First-principles data

crystal & space group & method & splitting of the top two valence bands [eV] \\
\hline
Li2Ag2HgF6 & C2/m & r2SCAN & 0.07 \\
Na2PbCl6 (sodium hexachloroplumbate) & R-3 & r2SCAN+rVV10 & 0.07 \\
C15H12Cl2N2 & P-1 & r2SCAN+rVV10 & 0.04 \\
Ag2GaAlSe4 & I-4 & r2SCAN+rVV10 & 0.20 \\
Ca3BiAs & Pmmn & r2SCAN+rVV10 & 0.15 \\
BaLa2S4 & Cmcm & r2SCAN+rVV10 & 0.04 \\
(C12H14N2)Br2 & P-1 & r2SCAN+rVV10 & 0.01 \\
W3MoTe4Se4 & P3m1 & r2SCAN+rVV10 & 0.13 \\
C9H8N2 & Pc & r2SCAN+rVV10 & 0.06 \\
BiV3O9 & C222_1 & r2SCAN & 0.00 \\
CsCuZnS2 & Cmme & r2SCAN+rVV10 & 0.26 \\
CeHf3O8 & P1 & r2SCAN & 0.10 \\
Li14MgSi4 & I-42d & r2SCAN & 0.00 \\
Rb3BiSc2Se6 & C2/m & r2SCAN+rVV10 & 0.16 \\
Pb5SnSe6 & C2/m & r2SCAN+rVV10 & 0.54 \\
C16H26Cl4N2O8Pt & P-1 & r2SCAN+rVV10 & 0.04 \\
TlAgBe2F6 & C2/c & r2SCAN & 0.00 \\
In2WO6 & P2/c & r2SCAN & 0.00 \\
NaInSeS & I2_12_12_1 & r2SCAN+rVV10 & 0.34 \\
Na2SeO4 (sodium selenate) & Fddd & r2SCAN & 0.06 \\
BaVO2(AsO4) & P2_1/c & r2SCAN & 0.00 \\
Nb2SeSBr2 & Imm2 & r2SCAN & 0.48 \\
K2NiF4-type rubidium tetrachlorocadmate & - & r2SCAN+rVV10 & 0.04 \\
C8H20AgBiI5N & P-1 & r2SCAN+rVV10 & 0.02 \\
Ba2BiTaO6 & R-3 & r2SCAN & 1.47 \\
α-magnesium pyrovanadate & - & r2SCAN & 0.00 \\
MgCdP2O7 & C2 & r2SCAN & 0.24 \\
AgAlBr4 (silver tetrabromoaluminate) & P-42c & r2SCAN+rVV10 & 0.04 \\
C8H18N3S3V & P2_1 & r2SCAN+rVV10 & 0.00 \\
C7H2Cl3N & P21/c & r2SCAN+rVV10 & 0.00 \\
SrPtPoO6 & P312 & r2SCAN & 0.05 \\
Rb3AlS3 & C2/m & r2SCAN+rVV10 & 0.01 \\